Crystal & Space group & Method & Crystal density [g/cm3] & E$_{hull}$ (compound itself excluded from the hull) [meV per atom] & Atomization energy per atom [eV per atom] & observed \\
\hline
Sr$_{3}$P$_{2}$ & I-42d, tetragonal & r2SCAN+rVV10 & 3.59 & -24 & 3.86 & Sr3P2 (phase not stated): density = 2.68 g/cm³ \\